Calculated properties

1. clean α-Al$_{2}$O$_{3}$(0001) surface, ordered monolayer of the sulfonic acid C4H10O3S (R-SO3H → RSO3* + H*, R = butyl, H* on a surface anion), 3.41 molecules/nm², 2 per cell: rev-vdW-DF2 (remark: this kind of calculation missed its lab check) monolayer thickness (from the uncoated surface's top atom to the molecules', not counting H) 6.6 Å
2. clean W(110) single-crystal surface, ordered monolayer of the alkyne C12H5F17 (R-C≡CH → RCC* + ½ H2, R = 1H,1H,2H,2H-perfluorodecyl), 2.36 molecules/nm², 1 per cell: rev-vdW-DF2 (remark: this kind of calculation missed its lab check) monolayer thickness (from the uncoated surface's top atom to the molecules', not counting H) 11.1 Å
3. uncoated TiN(100) substrate, ordered monolayer of the sulfonic acid C12H26O3S (R-SO3H → RSO3* + ½ H2, R = dodecyl), 3.2 molecules/nm², 2 per cell: rev-vdW-DF2 (remark: this kind of calculation missed its lab check) monolayer thickness (from the uncoated surface's top atom to the molecules', not counting H) 12.1 Å
4. clean Ni(111) single-crystal surface, ordered monolayer of the thiol C4H10S (R-SH → RS* + ½ H2, R = butyl), 5.5 molecules/nm², 2 per cell: rev-vdW-DF2 (remark: this kind of calculation missed its lab check) monolayer thickness (from the uncoated surface's top atom to the molecules', not counting H) 6.6 Å